hexagonal osmium (P63/mmc), substitutional Y solute on the Os site at the (0001) deformation fault (I2)
functional: PBEsol on r2SCAN geometries
remark: not checked against measurements
E_seg at the site nearest the fault plane, negative for binding: -1.110 eV

a-InZnO (In:Zn = 5:1), In atom (bonded to 5 O; 3.43 Å from the defect) at an O vacancy holding one H (charge +1; as H on metal; the missing O was bonded to 4 In; nearest metals In at 2.0 Å, In at 2.4 Å, In at 2.4 Å, In at 2.9 Å and In at 3.4 Å)
functional: DFT-r2SCAN
remark: not checked against measurements; a learned potential made the glass; without the cell's charged background, about 0.2 eV higher per unit of positive charge; with the core hole its sign may differ
In 1s binding energy shift in the initial-state approximation, relative to the In mean in the pristine film: 0.11 eV
initial-state contribution to the In 1s binding energy shift, referenced to the same atom with no defect present: 0.15 eV

hydroxylated (0001) surface of wurtzite-type ZnO, bearing 5.6 bridging OH groups per square nanometre, reaction O-SnBr3* + H2O → O-SnBr2(OH)* + HBr (co-reactant's ligand exchange; following O-H* + SnBr4 → O-SnBr3* + HBr; the grafted Sn is bonded to one O and one OH of the surface), 1.08 nm² surface cell
functional: HSE06-D3(BJ)//r2SCAN+rVV10
remark: not checked against measurements; other bonds change too; the polar slab has an unscreened field; the reference surface relaxed to a lower form
reaction energy with both reactants and products at infinite separation: 0.79 eV

a-GaZnO (Ga:Zn = 5:1), Zn atom (bonded to 4 O; 3.81 Å from the defect) at an O vacancy (charge +2; the missing O was bonded to 3 Ga; nearest metals Ga at 2.0 Å, Ga at 2.2 Å, Ga at 2.2 Å, Ga at 3.1 Å and Ga at 3.6 Å)
functional: DFT-r2SCAN
remark: such values missed their lab check; a learned potential made the glass
QCC C_Q for Zn-67: 46.2 MHz
quadrupolar asymmetry parameter ηQ: 0.34

Nb_1 on monolayer MoSe2
functional: DFT-PBEsol
remark: the same calculation in r2SCAN+rVV10 missed its lab check on metal adatoms; a closer site of lower spin may have been missed
adatom adsorption energy, E_ads = E(slab+atom) − E(slab) − E(atom): -2.690 eV

amorphous SiO2 with a surface OH density of 4.1 nm⁻², surface Si atom (bonded to 3 O, and to F of the adsorbate; level with the adsorbate-free surface's top heavy atom) beside adsorbed atomic F, at a coverage of 0.69/nm²
functional: r2SCAN+rVV10
remark: one small patch, and a learned potential made the glass; the surface is metastable, as it has a lower form; a bond of the surface opens
shortest Si–O bond length: 1.61 Å
largest bonded Si–O distance: 1.62 Å
surface–adsorbate Si–F bond length: 1.59 Å

the aqueous cleavage of the Si-Ge bond of SiH2(GeH3)-GeH3 (a cluster model of SiGe) by F⁻, 1 further explicit water, etchant at 1 mol/L, associative path
functional: DLPNO-CCSD(T)/CBS//B3LYP-D4 plus ωB97M-V/SMD solvation
remark: this method missed its lab check; no saddle was found, so a constrained structure stands in for it; with so few waters the separated reactants lie too high, so the etchant seems too reactive
ΔG of TS2 vs. separated reactants (Si–Ge cleavage, 25 °C): 24.8 kJ mol⁻¹
ΔG(TS3, Si–O formation) vs. separated reactants at 25 °C: 31.3 kJ mol⁻¹

decomposition of SiH3N(CH3)2* to SiH2N(CH3)2* + H* over silicon-terminated CoSi2(111) with preadsorbed cobalt (5.4 atoms/nm²), surface cell area 1.12 nm²
functional: RPBE//rev-vdW-DF2
remark: no saddle was found on the path
E_max(proposed path) − E(gas-phase reactant): -1.69 eV

an extra Ir atom in borosilicate glass with four B to 15 Si, charge -1, Fermi level at mid-gap, mean over cells' lowest sites
functional: PBEsol on r2SCAN geometries
remark: not checked against measurements; the glass is a bond-switching model
E_sol vs. bulk Ir: 5.85 eV
E_sol (ref. free Ir atom): -2.53 eV

anatase-type TiO2 with Ti-site co-doping by 1 Y and 1 Sb per 16 formula units, most stable configuration found, fully relaxed cell, C2 symmetry, ideal anatase axes with a ≤ b
functional: PBEsol on r2SCAN+rVV10 geometries
remark: not checked against measurements
average Born effective charge of Y along the a axis: 4.30 e
avg. Y Born effective charge (BEC, bb component): 4.30 e
mean cc component of the Born effective charge tensor of Y: 4.34 e
average Born effective charge of O along the a axis: -3.05 e
avg. O Born effective charge (BEC, bb component): -3.05 e
mean cc component of the Born effective charge tensor of O: -2.67 e

bare Ta(110), ordered monolayer of the phosphonic acid C6H7O3P (R-PO(OH)2 → RPO3H* + ½ H2, R = phenyl)
functional: optB88-vdW on rev-vdW-DF2 geometries
remark: this kind of calculation missed its lab check; at one density or more, a proton has passed between the heads, so the equation gives their average form; at one density or more, a ring has leant over, and binds through its carbons
energetically most favorable coverage on a per-molecule basis (out of 3.72, 4.35 and 5.21): 3.72 molecules/nm²

a-GaZnO (Ga:Zn = 2:1), Zn atom (bonded to 4 O; 3.74 Å from the defect) at interstitial H (charge -1; as H on metal; nearest metals Ga at 1.6 Å, Ga at 2.5 Å, Ga at 2.9 Å, Ga at 3.0 Å and Ga at 3.2 Å)
functional: DFT-r2SCAN
remark: not checked against measurements; a learned potential made the glass; usually not the lowest form at this charge; without the cell's charged background, about 0.2 eV higher per unit of positive charge; with the core hole its sign may differ
Zn 1s binding energy shift in the initial-state approximation, relative to the Zn mean in the pristine film: 0.07 eV
initial-state contribution to the Zn 1s binding energy shift, referenced to the same atom with no defect present: -0.25 eV